First-principles data

Crystal  Space group  System  Theory  Remark  Result
Bi2Te2Se  R-3m  -1.5% biaxial strain in the (0001) plane  DFT (LDA)  -  lowest optical phonon at the zone centre (negative if imaginary) 43.14 cm⁻¹
ordered In0.25Ga0.25Al0.5Sb  Pm  -1.5% uniaxial strain along [001]  DFT-PBE  doubtful: the gap is so narrow that the bands may be inverted  hole mass (harmonic mean over directions) 0.107 m_e
CdZnSeTe  I-4m2  -  WC  doubtful: it includes the strain energy of another functional's geometry  formation energy -0.44 eV/atom
ordered CaZr0.5Ti0.5O3  P4/mmm  -  DFT-PBEsol  doubtful  mean electron effective mass 0.65 m_e
rhombohedral Sb  R-3m  -  vdW-DF2  doubtful: it relaxed to a cell whose proportions differ from the given one's by over 8%  density of states within about 0.4 eV of the Fermi level 0.164 states/eV per atom
Ge3N4  P31c  +1% biaxial strain in the (0001) plane, other dimensions held  HSE06@PBE  -  calculated band gap 3.70 eV
L10 AuAg  P4/mmm  -  SCAN  -  density of states within about 0.2 eV of the Fermi level 0.287 states/eV per atom; mean Fermi velocity 12.43 10⁵ m/s
Hf3WFe8  P3m1  -  PET-OMat-S (machine-learned potential)  -  formation energy -0.21 eV/atom